Simulation summary

NaIr2Si2 [I4/mmm] | DFT-r2SCAN | magnetic moment per atom 0.00 Bohr magnetons per atom
GaIr3(11-20) [P63/mmc] | DFT-r2SCAN | E_vac − E_F 4.89 eV
MgZr3C2N2 [P4/mmm] | DFT-r2SCAN | volume per atom 12.3 Å³ per atom
PdAcH3 [Pm-3m] | DFT-r2SCAN | density 9.09 g/cc | cohesive energy E_c 3.44 eV per atom | DOS at E_F 0.183 per eV per atom
IrCaO3 [C2/m] | DFT-r2SCAN | shear modulus of elasticity 59 GPa | E 153 GPa
Na8Ta2WSe12 [Cc] | r²SCAN+rVV10 | density 4.51 g/cc | energy above the lowest-energy combination of other phases 32 meV per atom | cohesive energy E_c 3.92 eV per atom
LuNi2Al3 [P6/mmm], (21-30) surface, no spin | DFT-r2SCAN | surface energy γ 1.76 J m-2
IrCu17P9 [I-4m2], (211) surface | DFT-r2SCAN | surface energy γ 0.98 J m-2
GaHg2LiS4 [Pmn21] | DFT-r2SCAN | bulk modulus B_0 49 GPa
orthorhombic perovskite ScYO3 | DFT-r2SCAN | computed smallest valence-to-conduction band separation at the same k-point 5.06 eV
Pt2Rh(131) [Cmcm] | RPBE | DFT-RPBE adsorption energy E_ads of O 0.86 eV | RPBE adsorption energy of OH 0.54 eV | DFT-RPBE adsorption energy of atomic oxygen minus that of OH 0.32 eV
Zr4BN2(023) [Cmcm] | DFT-r2SCAN | E_vac − E_F 3.65 eV